According to GGA-PBEsol, a (110)-oriented cubic MgZrZn2 surface (Fm-3m) (6.9 Å slab) has a density of states within about 0.2 eV of the Fermi level of 0.607 states/eV per atom.
At the HISS level, the (101) surface of WNi4 (I4/m) (11.9 Å film) shows a density of states within about 0.2 eV of the Fermi level of 0.438 states/eV per atom.
At the HSE06 level, the (110) surface of Ir4Rh (I4/m) (4.3 Å film) shows a density of states within about 0.2 eV of the Fermi level of 1.126 states/eV per atom.
At the HSE06 level, a (10-10)-oriented hexagonal La3Ir2PtSn3 surface (P-62m) (19.4 Å slab) shows a density of states within about 0.2 eV of the Fermi level of 0.399 states/eV per atom.
At the GGA-PBEsol level, a (110)-oriented tetragonal YAg2Al2 surface (P4/nmm) (6.4 Å slab) (remark: doubtful) shows a density of states within about 0.2 eV of the Fermi level of 0.677 states/eV per atom.
According to v2-sregTM, a (100)-oriented tetragonal Ti2Ga5 surface (P4/mbm) (4.5 Å slab) has a density of states within about 0.2 eV of the Fermi level of 1.247 states/eV per atom.
According to r²SCAN, a (001)-oriented monoclinic Sc4FeBi surface (C2/c) (5.2 Å slab) has a density of states within about 0.2 eV of the Fermi level of 0.668 states/eV per atom.
At the GGA-PBEsol level, a (100) film of HfZrTa2Si2 (about 8 Å thick, with V for the outermost Ta) shows a density of states within about 0.2 eV of the Fermi level of 1.103 states/eV per atom.
According to HSE06, the (100) surface of YbRu2Ge2 (I4/mmm) (6.3 Å film) (remark: doubtful) has a density of states within about 0.2 eV of the Fermi level of 0.433 states/eV per atom.
At the rev-vdW-DF2 level, a (100) film of TiTaSi (≈11-Å-thick layer with the outermost Ti substituted by Hf, indices in the ordered crystal's lattice basis) shows a density of states within about 0.2 eV of the Fermi level of 0.764 states/eV per atom.
At the BEEF-vdW level, Sc2PBi (R-3m) shows a density of states within about 0.2 eV of the Fermi level of 0.357 states/eV per atom and a mean Fermi velocity of 4.806 10⁵ m/s.
At the HSE06 level, a (10-10)-oriented hexagonal IrNi5 surface (P-62m) (15.0 Å slab) shows a density of states within about 0.2 eV of the Fermi level of 0.175 states/eV per atom, a spin polarisation near the Fermi level of 15.15 % and a largest spin moment on one atom of 1.249 μB.